First-principles data

Task: estimate the PET-OMat-S (machine-learned potential) result for tetragonal TaCuAl (No. 129).
Answer: lowest Γ-point phonon frequency excluding acoustic modes (imaginary reported as negative) 82.92 cm-1

Task: estimate the PET-MAD-S 1.6 (machine-learned potential) result for monoclinic Y6C3Se2S (No. 12) (+0.5% isotropic strain within the (001) plane).
Answer: lowest Γ-point phonon frequency excluding acoustic modes (imaginary reported as negative) 121.4 cm-1

Q: What does DFT-PBEsol give for orthorhombic NbW2MoSi8 (No. 65)?
A: The lowest Γ-point phonon frequency excluding acoustic modes (imaginary reported as negative) is 146.8 cm-1, the λ is 0.213 and the average distance an electron travels between collisions at 300 K is 11.30 nm.

Task: estimate the DFT-PBEsol result for monoclinic TaSi4GeC4 (No. 8).
Answer: lowest Γ-point phonon frequency excluding acoustic modes (imaginary reported as negative) 94.50 cm-1